compound, symmetry, method, optical absorption per unit volume of a small spherical particle in water between 400 and 700 nm [μm²/μm³], optical absorption per unit volume of a small spherical particle in water between 700 and 1350 nm [μm²/μm³]
Pd4Cu3Te, Fmmm, r2SCAN, 19, 4.6